{"formula": "gaseous BCl3(NMe3)", "case": "name: trichloro(trimethylamine)boron", "xc": "ωB97M-V//ωB97X-D3(BJ)", "Cl 3p share of the orbital emptied by vertical ionization [%]": 99, "root-mean-square radius of the orbital emptied by vertical ionization [Å]": 2.1}
{"formula": "gaseous VOCl3", "case": "name: trichlorooxovanadium", "xc": "ωB97M-V//ωB97X-D3(BJ)", "Cl 3p share of the orbital emptied by vertical ionization [%]": 100, "root-mean-square radius of the orbital emptied by vertical ionization [Å]": 2.3}
{"formula": "gaseous ZrF2Cl2", "case": "name: dichlorodifluorozirconium", "xc": "ωB97M-V//ωB97X-D3(BJ)", "Cl 3p share of the orbital emptied by vertical ionization [%]": 98, "root-mean-square radius of the orbital emptied by vertical ionization [Å]": 2.2}
{"formula": "gaseous GeCl2I", "case": "name: dichloroiodogermyl radical", "xc": "ωB97M-V//ωB97X-D3(BJ)", "Cl 3p share of the orbital emptied by vertical ionization [%]": 26, "I 5p share of the orbital emptied by vertical ionization [%]": 26, "Ge 4p share of the orbital emptied by vertical ionization [%]": 24, "Ge 4s share of the orbital emptied by vertical ionization [%]": 21, "root-mean-square radius of the orbital emptied by vertical ionization [Å]": 2.2}
{"formula": "gaseous MoO2Cl2(NMe3)", "case": "name: dichlorodioxo(trimethylamine)molybdenum", "xc": "ωB97M-V//ωB97X-D3(BJ)", "Cl 3p share of the orbital emptied by vertical ionization [%]": 95, "root-mean-square radius of the orbital emptied by vertical ionization [Å]": 2.1}
{"formula": "gaseous CuCl(C2Me2)", "case": "name: (2-butyne)chlorocopper", "xc": "ωB97M-V//ωB97X-D3(BJ)", "Cl 3p share of the orbital emptied by vertical ionization [%]": 46, "Cu 3d share of the orbital emptied by vertical ionization [%]": 44, "C 2p share of the orbital emptied by vertical ionization [%]": 8, "root-mean-square radius of the orbital emptied by vertical ionization [Å]": 1.7}
{"formula": "gaseous TaCl4(O2CH)", "case": "name: tetrachloro(formato)tantalum", "xc": "ωB97M-V//ωB97X-D3(BJ)", "Cl 3p share of the orbital emptied by vertical ionization [%]": 92, "O 2p share of the orbital emptied by vertical ionization [%]": 7, "root-mean-square radius of the orbital emptied by vertical ionization [Å]": 2.2}
{"formula": "gaseous TiCl3(OiPr)", "case": "name: trichloro(isopropoxo)titanium", "xc": "ωB97M-V//ωB97X-D3(BJ)", "Cl 3p share of the orbital emptied by vertical ionization [%]": 38, "O 2p share of the orbital emptied by vertical ionization [%]": 36, "C 2p share of the orbital emptied by vertical ionization [%]": 13, "H 1s share of the orbital emptied by vertical ionization [%]": 10, "root-mean-square radius of the orbital emptied by vertical ionization [Å]": 2.3}
{"formula": "gaseous CH2(SiCl3)2", "case": "name: bis(trichlorosilyl)methane", "xc": "ωB97M-V//ωB97X-D3(BJ)", "Cl 3p share of the orbital emptied by vertical ionization [%]": 61, "C 2p share of the orbital emptied by vertical ionization [%]": 33, "root-mean-square radius of the orbital emptied by vertical ionization [Å]": 2.6}
{"formula": "gaseous BFCl2", "case": "name: dichlorofluoroborane", "xc": "ωB97M-V//ωB97X-D3(BJ)", "Cl 3p share of the orbital emptied by vertical ionization [%]": 98, "root-mean-square radius of the orbital emptied by vertical ionization [Å]": 1.9}
{"formula": "gaseous SnCl2(OMe)", "case": "name: dichloro(methoxo)tin", "xc": "ωB97M-V//ωB97X-D3(BJ)", "Cl 3p share of the orbital emptied by vertical ionization [%]": 28, "Sn 5s share of the orbital emptied by vertical ionization [%]": 28, "Sn 5p share of the orbital emptied by vertical ionization [%]": 22, "O 2p share of the orbital emptied by vertical ionization [%]": 15, "share of the orbital emptied by vertical ionization that lies outside the free atoms' occupied shells [%]": 4, "root-mean-square radius of the orbital emptied by vertical ionization [Å]": 2.1}
{"formula": "gaseous TaCl5", "case": "name: tantalum pentachloride", "xc": "ωB97M-V//ωB97X-D3(BJ)", "Cl 3p share of the orbital emptied by vertical ionization [%]": 99, "root-mean-square radius of the orbital emptied by vertical ionization [Å]": 2.2}
{"formula": "gaseous PtCl(CO)", "case": "name: carbonylchloroplatinum", "xc": "ωB97M-V//ωB97X-D3(BJ)", "Cl 3p share of the orbital emptied by vertical ionization [%]": 69, "Pt 5d share of the orbital emptied by vertical ionization [%]": 23, "root-mean-square radius of the orbital emptied by vertical ionization [Å]": 1.8}
{"formula": "gaseous AsF2Cl", "case": "name: chlorodifluoroarsine", "xc": "ωB97M-V//ωB97X-D3(BJ)", "Cl 3p share of the orbital emptied by vertical ionization [%]": 44, "As 4s share of the orbital emptied by vertical ionization [%]": 18, "As 4p share of the orbital emptied by vertical ionization [%]": 18, "F 2p share of the orbital emptied by vertical ionization [%]": 18, "root-mean-square radius of the orbital emptied by vertical ionization [Å]": 1.8}
{"formula": "gaseous [InCl3]2", "case": "name: indium trichloride dimer", "xc": "ωB97M-V//ωB97X-D3(BJ)", "Cl 3p share of the orbital emptied by vertical ionization [%]": 99, "root-mean-square radius of the orbital emptied by vertical ionization [Å]": 2.0}
{"formula": "gaseous SbCl3(PH3)", "case": "name: trichloro(phosphine)antimony", "xc": "ωB97M-V//ωB97X-D3(BJ)", "Cl 3p share of the orbital emptied by vertical ionization [%]": 33, "P 3p share of the orbital emptied by vertical ionization [%]": 25, "Sb 5s share of the orbital emptied by vertical ionization [%]": 17, "Sb 5p share of the orbital emptied by vertical ionization [%]": 14, "P 3s share of the orbital emptied by vertical ionization [%]": 7, "root-mean-square radius of the orbital emptied by vertical ionization [Å]": 2.5}
{"formula": "gaseous WEtCl5", "case": "name: pentachloro(ethyl)tungsten", "xc": "ωB97M-V//ωB97X-D3(BJ)", "Cl 3p share of the orbital emptied by vertical ionization [%]": 54, "C 2p share of the orbital emptied by vertical ionization [%]": 24, "W 5d share of the orbital emptied by vertical ionization [%]": 13, "H 1s share of the orbital emptied by vertical ionization [%]": 6, "root-mean-square radius of the orbital emptied by vertical ionization [Å]": 2.1}
{"formula": "gaseous SiCl3(OSiH3)", "case": "name: trichloro(siloxy)silane", "xc": "ωB97M-V//ωB97X-D3(BJ)", "Cl 3p share of the orbital emptied by vertical ionization [%]": 59, "O 2p share of the orbital emptied by vertical ionization [%]": 20, "H 1s share of the orbital emptied by vertical ionization [%]": 15, "Si 3p share of the orbital emptied by vertical ionization [%]": 5, "root-mean-square radius of the orbital emptied by vertical ionization [Å]": 2.4}
{"formula": "gaseous CuHCl", "case": "name: chlorohydridocopper", "xc": "ωB97M-V//ωB97X-D3(BJ)", "Cl 3p share of the orbital emptied by vertical ionization [%]": 91, "Cu 3d share of the orbital emptied by vertical ionization [%]": 8, "root-mean-square radius of the orbital emptied by vertical ionization [Å]": 1.3}
{"formula": "gaseous [NbCl5]2", "case": "name: niobium pentachloride dimer", "xc": "ωB97M-V//ωB97X-D3(BJ)", "Cl 3p share of the orbital emptied by vertical ionization [%]": 97, "root-mean-square radius of the orbital emptied by vertical ionization [Å]": 2.7}
{"formula": "gaseous LaCl3(NHMe2)", "case": "name: trichloro(dimethylamine)lanthanum", "xc": "ωB97M-V//ωB97X-D3(BJ)", "Cl 3p share of the orbital emptied by vertical ionization [%]": 95, "root-mean-square radius of the orbital emptied by vertical ionization [Å]": 2.8}
{"formula": "gaseous Si(CF3)Cl3", "case": "name: trichloro(trifluoromethyl)silane", "xc": "ωB97M-V//ωB97X-D3(BJ)", "Cl 3p share of the orbital emptied by vertical ionization [%]": 46, "F 2p share of the orbital emptied by vertical ionization [%]": 26, "C 2p share of the orbital emptied by vertical ionization [%]": 13, "C 2s share of the orbital emptied by vertical ionization [%]": 7, "share of the orbital emptied by vertical ionization that lies outside the free atoms' occupied shells [%]": 4, "root-mean-square radius of the orbital emptied by vertical ionization [Å]": 2.1}
{"formula": "gaseous GeCl2(NHMe2)", "case": "name: dichloro(dimethylamine)germanium", "xc": "ωB97M-V//ωB97X-D3(BJ)", "Cl 3p share of the orbital emptied by vertical ionization [%]": 38, "Ge 4s share of the orbital emptied by vertical ionization [%]": 27, "Ge 4p share of the orbital emptied by vertical ionization [%]": 24, "N 2p share of the orbital emptied by vertical ionization [%]": 6, "root-mean-square radius of the orbital emptied by vertical ionization [Å]": 2.0}
{"formula": "gaseous TaCl5(thf)", "case": "name: pentachloro(tetrahydrofuran)tantalum", "xc": "ωB97M-V//ωB97X-D3(BJ)", "Cl 3p share of the orbital emptied by vertical ionization [%]": 100, "root-mean-square radius of the orbital emptied by vertical ionization [Å]": 2.5}